Computed values

| compound | space group | case | functional | result |
|---|---|---|---|---|
| Hf2ZrCo | Cmc21 | -1.6% uniaxial strain along [100] | r²SCAN-L | average DOS within approximately ±0.2 eV of the Fermi level 1.211 states/eV per atom |
| intermetallic Cd₃Y₄Fe₂ | P2/m, No. 10 | non-spin-polarized | AM05 | average DOS within approximately ±0.4 eV of the Fermi level 1.017 states/eV per atom |